Computed values

Ta₃W₂ [I4/mmm] / r²SCAN / volume: 17.1 Å³/atom
GeNZr₂ [P6₃/mmc] / GGA-PBEsol / volume: 15.5 Å³/atom
Sc6TcBi2 [P-62m] / r²SCAN / volume: 23.4 Å³/atom
anti-bixbyite magnesium nitride / r²SCAN / depth of the self-trapped hole's level: 0.63 eV / hole self-trapping energy: 0.13 eV
MgNZr₂ [R-3m], dilute Yb solute / r²SCAN / heat of solution of Yb: 0.07 eV / heat of solution of Yb at saturation: 0.45 eV / change of volume by one atom of Yb: 3.2 Å³
Ir₅Ru₃ [I-4m2] / r²SCAN / density: 18.85 g/cm³ / energy above competing phases: -1 meV/atom / cohesive energy: 6.84 eV/atom / states at Fermi level: 0.82 per eV per atom
LuMoO₄ [P-1] / r²SCAN / net magnetic moment: 0.00 μB/atom
Ba₃O₆P₂ [R-3m] / r²SCAN / net magnetic moment: 0.00 μB/atom